Computed values

## N-terminated (10-11) surface of epsilon-phase TaN containing one Zn-on-Ta point defect at a depth of 0.9 Å
RPBE on rescaled rev-vdW-DF2 geometries results
remark: the same calculation in rev-vdW-DF2 missed its lab check on pure metals
substitution energy (Zn taken from solid Zn, Ta returned to solid Ta): 1.96 eV
segregation energy (from the like site 3.3 Å deep, negative if this site is favored): -1.37 eV

## single Mg_Si substitution in the top atomic plane of the Si-terminated (10-11) surface of hexagonal MoSi2
r2SCAN+rVV10 on rescaled rev-vdW-DF2 geometries results
remark: the same calculation in rev-vdW-DF2 missed its lab check on pure metals
substitution energy (Mg taken from solid Mg, Si returned to solid Si): 0.19 eV
segregation energy (from the like site 4.5 Å deep, negative if this site is favored): -1.18 eV